Computed values

formula	functional	remark	migration barrier in the easiest direction minus the bulk's, plus the segregation energy [eV]
diffusion of the Si self-interstitial along the (103)[010] symmetric tilt grain boundary in C11b MoSi2	r2SCAN	not checked against measurements	-0.07
diffusion of the Si self-interstitial along the (112)[1-10] symmetric tilt grain boundary in C11b WSi2	RPBE	not checked against measurements	-3.50